Br5Cs2MoO (I4mm), (001) biaxial strain, ε = +1.5%
functional: PBEsol+U
net magnetic moment μ: 0.1 μ_B/atom

Y-Au-In-Ga compound YAuInGa4 (P4/mmm)
functional: r²SCAN
density: 7.987 g/cm³
mean nearest-neighbour distance: 2.775 Å
unit-cell edge length a: 4.553 Å
c: 6.817 Å
average nearest-neighbor distance at the 8-coordinate Au site: 2.668 Å

CdP3SbSi2Zn (P1), under 4 GPa pressure
functional: MACE-MPA-0 (machine-learned potential)
remark: without LO-TO splitting
maximum zone-center phonon frequency (no LO-TO splitting): 454 cm-1

lanthanum yttrium lutetium oxide LaY2LuO6 (P3m1), (0001) biaxial strain, ε = -1.5%
functional: vdW-DF2
remark: doubtful: the cell isn't fully relaxed
strain energy Es: 5.453 meV per atom
half-trace of the in-plane stress tensor (compression negative): -3.840 GPa

Ca-Zn compound Ca2Zn3 (P-3m1)
functional: PBEsol+D3(BJ)
electronic DOS in a window of about ±0.2 eV centered on the Fermi energy: 0.625 states/eV per atom

Co-Ni-Cu compound CoNi2Cu (R-3m)
functional: GGA-PBEsol
compression modulus: 216 GPa

IKO6Pt (P312), +1.5% equibiaxial strain in (11-20), other strain components zero
functional: LDA
strain energy Es: 3.041 meV per atom
half-trace of the in-plane stress tensor (compression negative): 2.094 GPa

Al2Ge2La (I4/mmm)
functional: SCAN
electronic DOS in a window of about ±0.2 eV centered on the Fermi energy: 0.374 states/eV per atom

gold aluminum sulfide AuAlS2 (C2/c), (001) biaxial strain, ε = -0.75%
functional: HSE
theoretical Eg^dir: 2.063 eV

In4SSe3 (Pm)
functional: MS-B86bl
hole effective mass mh* harmonically averaged over directions: 0.246 mₑ

Ca-Mg-Zn-Ga compound CaMgZn2Ga (I-4m2)
functional: r²SCAN
remark: without LO-TO splitting
maximum zone-center phonon frequency (no LO-TO splitting): 251 cm-1

HfPtS2Se2 (C2/m)
functional: optB88-vdW
remark: without LO-TO splitting
maximum zone-center phonon frequency (no LO-TO splitting): 323 cm-1

TaNiCo (P63/mmc)
functional: MACE-MPA-0 (machine-learned potential)
mean atomic volume: 13 Å3/atom

scandium niobium gallium carbide Sc2NbGaC (P4/mmm)
functional: LDA
mean atomic volume: 16 Å3/atom

Pd-Au-Al compound Pd4Au3Al (I4/mmm), keeping the Pd4Zn3Al lattice
functional: PBEsol+DMFT
largest persistent d-electron local moment in the paramagnet: 0.015 μ_B
largest instantaneous d-shell magnetic moment: 0.651 μ_B
mass enhancement m*/m: 1.015

Ti-Nb-Al compound Ti2NbAl5 (Pmmm)
functional: GGA-PBEsol
formation energy from the elements: -0.4 eV atom⁻¹